We ran r2SCAN+U on TlMgPuCl6 in P-31c and found that its net spin moment is 0.56 Bohr magnetons per atom. When Ca3GaP3 in Cmce is calculated with r2SCAN, the energy above the ground-state hull is 16 meV atom⁻¹, the cohesive energy (E_coh) is 3.93 eV/atom and the ρ_calc is 2.88 g/cm3. When C15H18N2O3 in P-1 is calculated with r2SCAN+rVV10 shifted to the HSE06 gap, the static refractive index n(0) is 1.78, the high-frequency relative permittivity is 3.15, the optical constant n at 589 nm is 1.84, the birefringence in the long-wavelength limit is 0.337, the birefringence at 589 nm is 0.402 and the νd is 14. We ran r2SCAN+U on CsKWF6 in P-31c and found that its K NQCC (absolute value) is 2.66 MHz, its frequency of the uppermost K NQR line is 1.33 MHz, its electric field gradient Vzz at W is 37.6 ×10²¹ V/m², its asymmetry parameter η of the W EFG tensor is 0.00, its electric field gradient Vzz at F is 8.02 ×10²¹ V/m² and its asymmetry parameter η of the F EFG tensor is 0.41. We ran r2SCAN on Na2CdF4 in Pbam and found that its mean atomic volume is 13.4 A^3/atom. When NaPaNpSe4 in Imma is calculated with r2SCAN+rVV10, the net spin moment is 0.71 Bohr magnetons per atom. When Zr3Ru2Si4 in C2/m is calculated with r2SCAN, the PDOS(EF) of zirconium 4d orbitals per eV per atom of Zr is 0.62, the PDOS(EF) of ruthenium 4d orbitals per eV per atom of Ru is 0.57 and the PDOS(EF) of silicon 3p orbitals per eV per atom of Si is 0.15. We ran r2SCAN+rVV10 on Y3Bi2Se in P-3m1 and found that its plasma energy is 3.27 eV, its rms electron group velocity at EF is 6.42 ×10⁵ m/s, its ρλ is 30.1 ×10⁻¹⁶ Ω m², its smallest intraband plasma frequency is 2.38 eV, its maximum plasma frequency is 3.64 eV and its resistivity–mean free path product along the best axis is 24.5 ×10⁻¹⁶ Ω m².